DFT results

1. SiFI3 adsorbed on Si-terminated tetragonal MoSi2(112): detailed balance with unit sticking on rev-vdW-DF2 (remark: this method missed its lab check on binding energies; an adsorbate has partly split) log10 of the rate constant for desorption in s⁻¹ at 200 °C -2.9, log10 of the rate constant for desorption in s⁻¹ at 300 °C 0.4, log10 of the rate constant for desorption in s⁻¹ at 400 °C 2.6
2. cyclic C(CH(CH3)2)CH2CH2C(CH3)CHCH adsorbed on Ru(0001): detailed balance with unit sticking on r2SCAN+rVV10//rev-vdW-DF2 (remark: the same calculation in rev-vdW-DF2 missed its lab check on binding energies) log10 of the rate constant for desorption in s⁻¹ at 200 °C -13.3, log10 of the rate constant for desorption in s⁻¹ at 300 °C -7.6, log10 of the rate constant for desorption in s⁻¹ at 400 °C -3.7
3. CH2CHCCH adsorbed on Mo(111): detailed balance with unit sticking on rev-vdW-DF2 (remark: this method missed its lab check on binding energies) log10 of the rate constant for desorption in s⁻¹ at 200 °C -24.8, log10 of the rate constant for desorption in s⁻¹ at 300 °C -17.1, log10 of the rate constant for desorption in s⁻¹ at 400 °C -11.8
4. CH3CH(CH3)NH2 on Rh(111): detailed balance with unit sticking on r2SCAN+rVV10//rev-vdW-DF2 (remark: the same calculation in rev-vdW-DF2 missed its lab check on binding energies; the slab's lower magnetic state isn't used) log10 of the rate constant for desorption in s⁻¹ at 200 °C 0.4, log10 of the rate constant for desorption in s⁻¹ at 300 °C 3.2, log10 of the rate constant for desorption in s⁻¹ at 400 °C 5.2